crystal	system	theory	remark	weight of the assigned motion in the band [%]
OH-terminated amorphous SiO2 (4.1 OH nm⁻²)	band of the bend of OH bonded to Si (mixed with the Si-O stretch of OH bonded to Si; motion of the slab's own bonds; the lower in wavenumber of 2 such; one mode per cell) at the reacting site before the step O-H* + O-SiH3* → (O)2SiH2* + H2 (earlier: SiH3(NiPr2) binds at O-H and loses NiPr2 as HNiPr2), 1.5 nm² cell	r2SCAN+rVV10	one small patch, and a learned potential made the glass	35
clean Si(111)-2×2 with adatoms	band of the rock of SiH2 bonded to Cl and Si (mixed with the motion of the slab's own bonds; one mode per cell) at the reacting site after the step SiH2Cl2(g) → SiH2Cl* + Cl* (at an adatom and the nearest rest atom (bare Si and bare Si)), 1.5 nm² cell	r2SCAN+rVV10	the product may have lower forms	71